First-principles data

1. Mn5FeCo4 in P4/mmm: GGA-PBEsol (remark: without LO-TO splitting) top optical phonon 312 cm⁻¹
2. Nb2Co8NiTa in P3m1: GGA-PBEsol energy of formation -0.20 eV per atom
3. Gd2HgPtAl8Ge4 in C2/m: GGA-PBEsol calculated band gap 0.00 eV
4. Li2CdSiS3Te in Cm: PBEsol+D3(BJ) calculated smallest direct gap 1.894 eV